First-principles data

## Cd3Hg2ZnTe6 [P3m1], In substituting for Hg (site 2 of 2), 25% In
HSE06+D3(BJ) results
remark: doubtful: the moment doesn't fit the electron count, so bands are partly filled on this k-mesh
calculated E$_{gap}$ (HOMO-LUMO): 0.000 eV
net μ$_{spin}$ per cell: 0.777 Bohr magnetons
maximum local spin moment: 0.165 Bohr magnetons

## Mo4Se5S3 [Cm], P substituting for Se (site 2 of 5), 20% P
DFT-LDA results
calculated E$_{gap}$ (HOMO-LUMO): 0.000 eV